Computed values

## Au on Pd(100), at 300 K and 0.01 ML/s
VASP (PBE) results
terrace barrier: 0.601 eV
descent barrier: 0.497 eV
log10 of the islands per cm²: 12.70
seed left bare at 1 ML: 3.50 %
atoms swapped into the seed: 0.0 %

## Pd deposited on Pd(100) at 450 K at a rate of 0.02 ML/s
VASP (PBE) results
terrace barrier: 0.737 eV
log10 of the islands per cm²: 12.18
seed left bare at 1 ML: 25.9 %
atoms swapped into the seed: 0.0 %

## homoepitaxial growth of Ag on Ag(100) strained by +2%, at 240 K and a flux of 0.05 ML s⁻¹
PBE results
terrace barrier: 0.469 eV
descent barrier: 0.453 eV